DFT results

At the r²SCAN+rVV10 level, the (311) facet of CaF2 (#225) (8.2 Å thick film) shows a γ_surf of 1.3 J/m². Experiment gives CaF2 (Fm-3m) a surface energy of 0.45 J/m² (298 K).

According to r2SCAN meta-GGA, the (110) facet of HfNbMnCo (#216) (8.7 Å thick film) has a magnetic moment of 0.6 μB/atom.

According to MS1, substitutional Tc on the Re site (Tc_Re) in K4Re2OCl10 (#69) (1 in every 4 substituted) (remark: not the ground state; doubtful: the cells may be in different spin or electronic states, so their differences needn't come from the stated change) has a M_tot per cell of 2 Bohr magnetons and a max. atomic spin moment m_s of 1.921 Bohr magnetons.

According to r2SCAN meta-GGA, rhombohedral BiFeO3 (R3c) has a calculated largest gap near E_F of 1.933 eV and a calculated occupied-unoccupied gap of 1.933 eV.